Calculations on Cd₂RhNpO₈ in Cmmm with DFT-r2SCAN yield a ΔHf of -1.57 eV per atom.

With r²SCAN+U+rVV10, we obtain for Rb₂KMn₃Br₉ in R3̄m a ΔHf of -1.56 eV per atom.

With r²SCAN+rVV10, we obtain for Fr₂MnTe₂S₆ in P3̄c1 a ΔHf of -0.69 eV per atom.

Calculations on Sc8PTe4Se3 in R-3m with DFT-r2SCAN yield a ΔHf of -1.58 eV per atom.